Calculated properties

At the DFT-PBEsol level, CoPdSn2 in P-3m1 shows a cell length a of 3.937 Å, a cell parameter along the c axis of 5.366 Å, a crystallographic density Dx of 9.286 g/cm³, a ⟨dNN⟩ of 2.600 Å and a shortest nearest-neighbor distance of 2.572 Å.
According to DFT-r2SCAN, F_C (9-fold site) in TiCrC in P-62m (1 out of 9) has a cell length a of 5.955 Å, a cell parameter along the c axis of 3.026 Å, an average distance from the dopant site to its 9 nearest neighbors of 2.434 Å and a ΔV/V (per-atom volumes) of 1.613 %.
According to DFT-r2SCAN, Nb5Se4 in I4/m has a cell length a of 9.939 Å, a cell parameter along the c axis of 3.454 Å, a crystallographic density Dx of 7.596 g/cm³, a ⟨dNN⟩ of 2.641 Å and a shortest nearest-neighbor distance of 2.615 Å. In experiments on it, a = 9.871, c = 3.453 Å (Ti5Te4 type).
At the DFT-r2SCAN level, Bi_Sb (site 3 of 5) in Ga4Al2AsSb5 in P3m1 (1 out of 20) shows a cell length a of 4.307 Å, a cell parameter along the c axis of 21.05 Å, an average distance from the dopant site to its 4 nearest neighbors of 2.702 Å and a ΔV/V (per-atom volumes) of 0.412 %.
At the DFT-r2SCAN level, Ni substituting for Ag in CaAgZnSi2 in I-4m2 (1 in 5) shows a cell length a of 4.155 Å, a cell parameter along the c axis of 10.38 Å, an average distance from the dopant site to its 4 nearest neighbors of 2.338 Å and a ΔV/V (per-atom volumes) of -2.647 %.
At the DFT-r2SCAN level, CaTl3 in Pm-3m shows a cell length a of 4.823 Å, a crystallographic density Dx of 9.667 g/cm³, a ⟨dNN⟩ of 3.411 Å and a shortest nearest-neighbor distance of 3.411 Å. Measurements on it find a = 4.79 Å (L1_2).
At the DFT-r2SCAN level, Br_Se (next to 1 Cu and 3 Mn) in NaCuMnSe2 in Cm (1 out of 12) shows a cell length a of 7.029 Å, a lattice parameter b of 4.097 Å, a cell parameter along the c axis of 7.315 Å and a ΔV/V (per-atom volumes) of 1.464 %.
According to DFT-r2SCAN, V2Mo2Al3 in R-3m has a cell length a of 4.340 Å and a cell parameter along the c axis of 18.60 Å.